First-principles data

[DFT (r2SCAN)] Ir substituting for W in amorphous W64B20N16, mean across local environments, one per site (remark: not checked against measurements; a learned potential made the glass; sites were chosen for an easy hop of the host's atom): impurity–vacancy binding energy with a neighboring V_W (positive values mean attraction) = 0.12 eV, E_m into a neighbouring V_W = 0.84 eV, difference in vacancy-mediated diffusion activation energy from W self-diffusion, taken as barrier difference less vacancy binding energy = -0.17 eV
[RPBE on r2SCAN geometries] Al substituting for W in amorphous W2C, mean across local environments, one per site (remark: not checked against measurements; a learned potential made the glass; only 1 site gave a value; sites were chosen for an easy hop of the host's atom): impurity–vacancy binding energy with a neighboring V_W (positive values mean attraction) = -0.75 eV, E_m into a neighbouring V_W = 0.48 eV, difference in vacancy-mediated diffusion activation energy from W self-diffusion, taken as barrier difference less vacancy binding energy = 0.25 eV